First-principles data

formula & case & method & remark & decades of uptake selectivity, WC(0001) over SiOCH, at 250 °C & decades of uptake selectivity, WC(0001) over SiOCH, at 350 °C \\
\hline
bare WC(0001), ending in W versus methylated amorphous SiO2 (a model of SiOCH), with 2.8 Si-CH3 and 1.4 OH per nm² & initial uptake of bis(ethylcyclopentadienyl)ruthenium after the inhibitor aniline (100 Pa; a full layer wherever it stays), P$_{prec}$ = 10 Pa & transition-state theory on optB88-vdW//r²SCAN+rVV10 (no better than guessing on published processes) & r2SCAN+rVV10 missed its lab check on sticking probabilities; first steps on ideal surfaces, not a film's selectivity; one patch of a glass that a learned potential made; the slab may have a lower form; this approach missed its lab check on selectivity; uptake on SiOCH is rough; uptake on WC(0001) may be too high & 7.0 & 5.1 \\